EV93 gives Sr2Pd4AuGa3 [P-4m2] a density of states within about 0.4 eV of the Fermi level of 0.459 states/eV per atom.

r²SCAN predicts that Co4CuAl5 [C2/m] has a density of states within about 0.4 eV of the Fermi level of 0.510 states/eV per atom.

r²SCAN gives a neutral O interstitial defect in CaPt3B [P-6m2] (supercell of 30 atoms) a density of states within about 0.4 eV of the Fermi level of 0.266 states/eV per atom.

rev-vdW-DF2 predicts that a Bi substitutional on Sn (site 2 of 4) in TaSn4S6Se4 [P3m1] (1/12 substitution) has a density of states within about 0.4 eV of the Fermi level of 0.242 states/eV per atom.

r2SCAN+D3(BJ) predicts that HfZr3STe7 [P3m1] has a density of states within about 0.4 eV of the Fermi level of 0.235 states/eV per atom.

HSE predicts that a neutral As vacancy (site 3 of 4) in Zr7As4 [P-1] (44-atom cell) has a density of states within about 0.4 eV of the Fermi level of 0.538 states/eV per atom.

r2SCAN+rVV10 gives Ni substituting for Co (14-fold site) in Ru2RhCo2Al5 [P1] (1 in 6) a density of states within about 0.4 eV of the Fermi level of 0.358 states/eV per atom.

BEEF-vdW gives an Ag substitutional on Pd (site 1 of 3) in La2Pd4As3P [P-4m2] (1/16 substitution) a density of states within about 0.4 eV of the Fermi level of 0.396 states/eV per atom.

HSE gives La3IrAu [Cmcm] a density of states within about 0.4 eV of the Fermi level of 0.725 states/eV per atom.

HSE gives HfIr2Ga [Fmmm] a density of states within about 0.4 eV of the Fermi level of 0.171 states/eV per atom, a shear modulus (Hill average) of 111.0 GPa, a Young's modulus (Hill average) of 288.4 GPa, a Poisson's ratio (Hill average) of 0.299, a longitudinal speed of sound in a polycrystal of 4.787 km/s and a transverse speed of sound in a polycrystal of 2.562 km/s.

AM05 gives a nanosheet of Hf2SiAsTe2 (remark: doubtful) a density of states within about 0.4 eV of the Fermi level of 0.252 states/eV per atom.

vdW-DF2 predicts that Zr3Sb4 [I4/mmm] has a density of states within about 0.4 eV of the Fermi level of 0.614 states/eV per atom.